Simulation summary

| compound | symmetry | system | functional | remark | greatest restoring stress (relaxed only along the normal) [GPa] |
|---|---|---|---|---|---|
| SnCo | P6/mmm | slip by 1/3[2-1-10] on (01-10), between atomic planes 1.51 Å apart | r²SCAN | not checked against measurements; an electronic state is unsure | 13.07 |